Formula & Symmetry & Functional & Result \\
\hline
CaPd4In2Al & R-3m & r2SCAN & avg. Bader charge (Ca) 1.39 e; avg. Bader charge (Pd) -0.98 e; avg. Bader charge (In) 0.42 e; avg. Bader charge (Al) 1.70 e \\
KH2PO4 & Cc, no. 9 & r2SCAN & avg. Bader charge (K) 0.90 e; avg. Bader charge (H) 0.67 e; avg. Bader charge (P) 3.87 e; avg. Bader charge (O) -1.52 e \\
AuAs4 & P2_1/c, no. 14 & r2SCAN & avg. Bader charge (Au) -0.16 e; avg. Bader charge (As) 0.04 e \\
Mo2Ni & I4/mmm, no. 139 & r2SCAN & avg. Bader charge (Mo) 0.24 e; avg. Bader charge (Ni) -0.47 e \\